{"formula": "Chevrel phase HoMo₆Se₈", "case": "(11-20)-oriented surface, top layer Se, then Se and Mo", "xc": "r²SCAN", "surface energy [J/m2]": 0.44}
{"formula": "tetragonal CeIr₂Ge₂", "sg": "P4/nmm", "case": "(112)-oriented surface, top layer IrGe, then Ce₂Ir₂Ge₂", "xc": "r²SCAN", "moment within spheres of topmost atoms (Ce) [μB]": 0.95}
{"formula": "cubic Laves phase LaRh₂", "case": "(110)-oriented surface, top layer Rh, then LaRh", "xc": "r²SCAN", "work function [eV]": 3.78}
{"formula": "(Co₀.₇₅Ni₀.₂₅)₂B", "sg": "I4/mcm", "case": "configurationally random alloy", "xc": "r²SCAN", "mean sizes of spin moments in atomic spheres (Co) [μB]": 1.42, "mean sizes of spin moments in atomic spheres (Ni) [μB]": 0.31, "mean sizes of spin moments in atomic spheres (B) [μB]": 0.06}